Q: What does a hydrogen-like model (on r2SCAN+rVV10's band mass) give for Br incorporated on the Se sublattice in rock-salt SrSe (remark: a hydrogen-like estimate)?
A: The HSE06 depth of the defect's deepest level from the nearer band edge is 0.05 eV and the impurity donor depth below the bottom of the conduction band with the HSE06 hybrid functional is 0.05 eV.

Task: estimate the a hydrogen-like model (on r2SCAN's band mass) result for Te incorporated on the P sublattice in wurtzite BP (remark: a hydrogen-like estimate).
Answer: HSE06 depth of the defect's deepest level from the nearer band edge 0.06 eV and Te donor level below the conduction band minimum (HSE06) 0.06 eV

Q: What does the study of a defect in HSE06 (with r2SCAN+rVV10's lattice and size correction) give for interstitial H in ilmenite-type BiNaO3?
A: The HSE06 depth of the defect's deepest level from the nearer band edge is 0.04 eV, the HSE06 donor level of Hi below the conduction band minimum is 0.04 eV and the HSE06 defect formation energy of interstitial hydrogen in the +1 charge state (Fermi level at the VBM, H2 gas reservoir) is -2.68 eV.

Task: estimate the the study of a defect in HSE06 (with r2SCAN+rVV10's lattice and size correction) result for an O vacancy in monoclinic Al2SrO4.
Answer: HSE06 depth of the defect's deepest level from the nearer band edge 3.00 eV